Calculated properties

[anisotropic Eliashberg theory in r2SCAN] ScNi2B2C (I4/mmm): superconducting temperature by anisotropic Eliashberg theory in r2SCAN = 24.2 K; vs lab value: superconducting temperature 15 K (approximate; metastable phase quenched from high temperature)
[anisotropic Eliashberg theory in r2SCAN] cubic N1 O3 Sc4 (Pm-3m, No. 221): superconducting temperature by anisotropic Eliashberg theory in r2SCAN = 4.9 K